Calculated properties

triclinic GaAl2Zn3Au3Zr3 (space group P-1) | HSE06 | volume: 17.4 Å³/atom
trigonal Nb3TaC2N2 (space group P3m1) | MACE-MPA-0 (machine-learned potential) (remark: without LO-TO splitting) | highest zone-center phonon frequency: 536 cm-1
InGaAsSb (space group P4/mmm), at 1 GPa | HSE06 | calculated band gap: 0.00 eV
monoclinic XeC2O4F2 (space group C2/m) | LDA (remark: doubtful: it includes the strain energy of another functional's geometry) | formation energy: -1.20 eV/atom
tetragonal neptunium platinum germanide (NpPt2Ge2) (space group I4/mmm) | r2SCAN (remark: not the ground state; doubtful: it relaxed to a cell whose proportions differ from the given one's by over 8%; without LO-TO splitting) | highest zone-center phonon frequency: 243 cm-1
rutile NiO2 | LDA | net magnetic moment: 0.17 μB/atom
monoclinic Zr2W3Ni intermetallic (space group C2), under 8 GPa pressure | HSEsol | density of states within about 0.2 eV of the Fermi level: 0.593 states/eV per atom
10H-SiC (space group P3m1) | HSE06 | calculated band gap: 2.94 eV; vs experimental value: SiC (phase not stated): band gap = 2.3 eV (298 K, one of two polymorphs)
rhombohedral Li5HF4 (space group R-3m) | r2SCAN | calculated band gap: 6.02 eV
tetragonal Sc5HfMn4 intermetallic (space group P4/mmm) | AM05 | net magnetic moment: 1.18 μB/atom
hexagonal SrAu2 intermetallic (space group P6/mmm), cell parameters taken from BaAu2 | OFR2 | density of states within about 0.2 eV of the Fermi level: 0.337 states/eV per atom | mean Fermi velocity: 7.757 10⁵ m/s
MgZn3Po4 (space group P-43m) | PBEsol | volume: 32.4 Å³/atom
tetragonal V2Ni intermetallic (space group I4/mcm) | PET-OMat-S (machine-learned potential) | bulk modulus: 192 GPa
tetragonal Cu5CoAl4 intermetallic (space group P4/mmm) | r2SCAN (remark: doubtful: it relaxed to a cell whose proportions differ from the given one's by over 8%) | net magnetic moment: 0.17 μB/atom
orthorhombic Al3GaP2As2 (space group Amm2), -0.8% (010) biaxial strain | PET-OMat-S (machine-learned potential) | energy relative to the unstrained cell: 1.314 meV/atom | mean in-plane stress, positive in tension: -1.217 GPa
LaCuAg3Si2 (space group Amm2), +3% biaxial strain in the (001) plane | r2SCAN | lattice constant a: 4.327 Å | lattice constant b: 4.445 Å | lattice constant c: 13.59 Å | density: 7.399 g/cm³ | mean distance to the nearest neighbour: 2.600 Å | shortest distance from Ag to its first shell of neighbours: 2.539 Å